{"formula": "Sc₃Zn₂", "sg": "P4/mmm", "xc": "DFT (r2SCAN)", "reflectance (450 nm) [%]": 46, "reflectance (550 nm) [%]": 47, "reflectance (633 nm) [%]": 49, "reflectance (650 nm) [%]": 49}
{"formula": "Y₃In₄Ge", "sg": "I4/mcm", "xc": "DFT (r2SCAN)", "nearest neighbours (Y–Ge) [Å]": 2.88, "nearest neighbours (In–In) [Å]": 2.91, "nearest neighbours (Y–In) [Å]": 3.06}
{"formula": "NbW₅Mo₆", "sg": "Immm", "xc": "DFT (r2SCAN)", "permittivity at 633 nm (ε1)": -1.1, "permittivity at 633 nm (ε2)": 23}
{"formula": "cobalt(II) niobate", "sg": "P4₂/mnm", "xc": "r2SCAN+U", "energy above hull [meV/atom]": 24, "density [g/cm³]": 5.48, "measured": "CoNb2O6 (Pbcn): density 5.56 g/cm³"}
{"formula": "Na₂ZrBr₆", "sg": "R3̄", "xc": "r2SCAN+rVV10 shifted to the HSE06 gap", "onset of direct absorption at 1 per μm [eV]": 3.94, "computed onset above band gap [eV]": 0.09, "onset of direct absorption at 10 per μm [eV]": 4.12, "direct absorption at 589 nm [per μm]": 0.00, "efficiency of an ideal solar cell 0.5 μm thick by direct absorption [%]": 0.1}
{"formula": "FeAl₂SnO₆", "sg": "P1", "xc": "r2SCAN+U", "field gradient Vzz (Fe) [×10²¹ V/m²]": 18.5, "field gradient's asymmetry (Fe)": 0.12, "field gradient Vzz (Sn) [×10²¹ V/m²]": 6.15, "field gradient's asymmetry (Sn)": 0.17}
{"formula": "langasite-type catangasite", "xc": "DFT (r2SCAN)", "electron mass (in the ab plane) [m_e]": 1.5, "electron mass (along c) [m_e]": 0.45}
{"formula": "C₃HAg₂N₃O₃", "sg": "C2/c", "xc": "r2SCAN+rVV10", "mean electron mass [electron masses]": 2.10}
{"formula": "Cs₂ZrP₂", "sg": "Ibam", "xc": "r2SCAN+rVV10 shifted to the HSE06 gap", "refractive index at 589 nm (along a)": 3.14, "refractive index at 589 nm (along b)": 2.64, "refractive index at 589 nm (along c)": 1.95}
{"formula": "Ba2RuPtP", "sg": "P4/nmm", "xc": "r2SCAN+rVV10", "permittivity at 633 nm (ε1)": 6.7, "permittivity at 633 nm (ε2)": 7.7}
{"formula": "Sr₄Ir₃C₅", "sg": "C2/m", "xc": "DFT (r2SCAN)", "volume [Å³ per atom]": 19.1}
{"formula": "Ag2GeSbSe4", "sg": "Pmn21", "xc": "r2SCAN+rVV10", "volume [Å³ per atom]": 22.2}